Calculated properties

gaseous RhHCl3F by PBE0-D3(BJ)//ωB97X-D3(BJ) (remark: the singlet is spin-contaminated, so the true gap may be twice this; a species has a lower, rearranged form) -> ΔEST (singlet minus triplet) 6.3 kJ/mol
gaseous Mo(OSi(NH2)3)(N(CH3)2)3 by PW6B95-D3(BJ)//ωB97X-D3(BJ) -> ΔEST (singlet minus triplet) 6.4 kJ/mol
gaseous NiH(dmap), dmap: 1-dimethylamino-2-propoxide by ωB97M-V//ωB97X-D3(BJ) (remark: the singlet is spin-contaminated, so the true gap may be twice this) -> ΔEST (singlet minus triplet) 30.2 kJ/mol
gaseous Ru(SiH2Cl)Cl3 by PW6B95-D3(BJ)//ωB97X-D3(BJ) -> ΔEST (singlet minus triplet) 8.6 kJ/mol